Simulation summary

bare Mo(110) surface, surface Mo atom (bonded to 10 Mo, and to Sn of the adsorbate; level with the adsorbate-free surface's top heavy atom) beside reacted SnCl4 (split into Sn (on Mo) and 4 × Cl (on Mo)), surface coverage 0.89 nm⁻² | r2SCAN on r2SCAN+rVV10 geometries (remark: other products may be lower) | Bader charge of Mo (ground state) -0.05 e | Bader charge of Mo (with the core hole, counting its charge) -0.51 e